Computed values

BEEF-vdW predicts that a neutral S vacancy (6-fold site) in Pb4S3Te (space group Cm) (32-atom cell, from the pure elements) (remark: doubtful: it includes the strain energy of another functional's geometry) has a formation enthalpy of 2.29 eV.
r2SCAN gives a neutral In-site vacancy in Hf3Rh4In (space group R-3m, no. 166) (32-atom simulation cell, with respect to the elemental phases) a formation enthalpy of 2.13 eV.
PBEsol gives the neutral B interstitial in Ti4NiAl7 (space group Immm, no. 71) (36-atom simulation cell, with respect to the elemental phases) a formation enthalpy of 0.40 eV.
PET-OMAD-S (machine-learned potential) predicts that a neutral Mg vacancy (8-fold site) in Mg4Y5Ag (space group P4/mmm) (40-atom cell, from the pure elements) has a formation enthalpy of 1.26 eV.
r2SCAN+rVV10 predicts that a neutral Sb-site vacancy (site 2 of 3) in Ga7As2Sb5 (space group I-4m2, no. 119) (28-atom simulation cell, with respect to the elemental phases) has a formation enthalpy of 3.17 eV.
HSE06 predicts that a neutral Sn vacancy (next to 6 As) in Sn2AsTe (space group P-3m1) (36-atom cell, from the pure elements) (remark: doubtful: it includes the strain energy of another functional's geometry) has a formation enthalpy of 0.74 eV.
r2SCAN gives a neutral Zr-site vacancy in ScHf3Zr2 (space group P-62m, no. 189) (48-atom simulation cell, with respect to the elemental phases) a formation enthalpy of 2.74 eV.
SevenNet-0 (machine-learned potential) predicts that a neutral Au-on-Ge antisite (4-fold site) in Ba2MgAu4Ge3 (space group P-4m2) (30-atom cell, from the pure elements) has a formation enthalpy of -0.17 eV.
PBEsol gives a neutral Ba vacancy in BaMg11Zn (space group C2/m) (52-atom cell, from the pure elements) a formation enthalpy of 2.75 eV.
r2SCAN predicts that a neutral C-site vacancy in Hf3ZrCN3 (space group Pm-3m, no. 221) (32-atom simulation cell, with respect to the elemental phases) has a formation enthalpy of 2.39 eV.
HSE06 predicts that a neutral Ti-site vacancy (site 1 of 2) in Ti6GaSi (space group P-6m2, no. 187) (24-atom simulation cell, with respect to the elemental phases) (remark: doubtful: it includes the strain energy of another functional's geometry) has a formation enthalpy of 2.03 eV.
r2SCAN predicts that a neutral Nb-site vacancy (next to 5 Cu and 4 Nb) in Nb3Cu (space group P4/nmm, no. 129) (32-atom host supercell, Cu-rich regime) has a formation enthalpy of 2.73 eV.
PBEsol gives a neutral N-site vacancy (site 4 of 6) in Hf3Zr2VN6 (space group P4mm, no. 99) (48-atom simulation cell, with respect to the elemental phases) (remark: not the ground state; doubtful) a formation enthalpy of 3.13 eV.
r2SCAN+SOC predicts that a neutral N vacancy (site 3 of 3) in Ta3V2N5 (space group P-6m2) (40-atom cell, from the pure elements) has a formation enthalpy of 4.85 eV.
HSE06 gives a neutral S vacancy (site 3 of 3) in Cd3Hg3S5Te (space group Cm) (36-atom cell, from the pure elements) (remark: doubtful: it includes the strain energy of another functional's geometry) a formation enthalpy of 2.05 eV.
PBEsol predicts that a neutral Y-site vacancy (site 1 of 2) in LaY4Se5 (space group R-3m, no. 166) (30-atom simulation cell, with respect to the elemental phases) has a formation enthalpy of 1.03 eV.
SCAN+rVV10 predicts that the neutral B interstitial in Ag4Al3 (space group P1, no. 1) (28-atom host supercell, Al-rich regime) (remark: doubtful: it includes the strain energy of another functional's geometry) has a formation enthalpy of 0.99 eV.
r2SCAN+SOC predicts that a neutral Ga-site vacancy (5-fold site) in BaAu2Ga2 (space group P4/nmm, no. 129) (40-atom simulation cell, with respect to the elemental phases) (remark: doubtful: it includes the strain energy of another functional's geometry) has a formation enthalpy of 0.95 eV.
r2SCAN predicts that a neutral Fe-site vacancy in FeMn2S4 (space group Cm, no. 8) (28-atom simulation cell, with respect to the elemental phases) (remark: doubtful: it includes the strain energy of another functional's geometry) has a formation enthalpy of 1.72 eV.
SevenNet-l3i5 (machine-learned potential) gives a neutral Ga-on-Cu antisite defect (8-fold site) in LaCu3Ga4 (space group P4/mmm, no. 123) (32-atom simulation cell, with respect to the elemental phases) a formation enthalpy of 0.41 eV.
optB88-vdW predicts that a neutral Si-site vacancy (site 13 of 14) in ordered Sn0.0625Ge0.0625Si0.875 (space group Cm, no. 8) (48-atom simulation cell, with respect to the elemental phases) (remark: doubtful: it includes the strain energy of another functional's geometry) has a formation enthalpy of 3.12 eV.
r2SCAN gives a neutral Sb vacancy in AgCu2SbTe4 (space group I-42m) (40-atom cell, from the pure elements) a formation enthalpy of 1.75 eV.
r2SCAN+rVV10+SOC predicts that neutral interstitial Te in Pb7Se4Te3 (space group Immm, no. 71) (28-atom simulation cell, with respect to the elemental phases) (remark: doubtful: it includes the strain energy of another functional's geometry) has a formation enthalpy of 1.74 eV.
PBEsol gives a neutral S-site vacancy (next to 1 Ag and 3 Ti) in Ti3Ag3S8 (space group R-3m, no. 166) (28-atom simulation cell, with respect to the elemental phases) a formation enthalpy of 2.84 eV.